DFT results

When Ba3ZnSe4 (space group R-3c) (uniaxial strain ∥ [0001]: +0.8%) is calculated with HSE06 hybrid DFT, the theoretical band gap is 2.69 eV. When LaLuCu2Ni2 (space group P-3m1) is calculated with HSE06 hybrid DFT (remark: doubtful: it includes the strain energy of another functional's geometry), the ΔE_f is -0.28 eV/atom. We ran PET-OMat-S (machine-learned potential) on NaGeBiTe3 (space group P3m1) and found that its ΔE_f is -0.38 eV/atom. When Pb3Ge2Sn (space group I-4m2) is calculated with SevenNet-0 (machine-learned potential) (remark: without LO-TO splitting), the maximum zone-center phonon frequency (no LO-TO splitting) is 180 cm-1.